r2SCAN+rVV10 gives the reaction O-[C3H9Si]* + LaCp3 → O-La(C5H5)2* + [C3H9Si]C5H5 (LaCp3 = tris(cyclopentadienyl)lanthanum) at a full inhibitor layer of (dimethylamino)trimethylsilane (bound by SiMe3(NMe2) + H* → SiC3H9* + C2H7N; 2.8 per nm²), less one molecule per cell, on OH-terminated amorphous SiO2 (4.1 OH nm⁻²) (slab cell with a surface area of 1.45 nm²) (remark: one patch of a glass that a learned potential made; the slab has a lower form) a transition-state Bader charge of the reacting O atom of -1.61 e, a transition-state Bader charge of the reacting Si atom of 2.78 e, a transition-state Bader charge of the reacting La atom of 1.90 e and a transition-state Bader charge of the reacting C atom of -0.30 e.